First-principles data

NbMnCoAl (#216) by DFT-HSE06 -> theoretical lowest direct bandgap 1.18 eV, theoretical electronic band gap Eg with SOC included 1.15 eV
Ni2InGa (#194) by DFT-r2SCAN -> gallium 4s occupation number per atom 1.2, barycentre of the filled part of the Ga 4s band referenced to the Fermi energy -6.86 eV, gallium 4p occupation number per atom 2.3, barycentre of the filled part of the Ga 4p band referenced to the Fermi energy -4.07 eV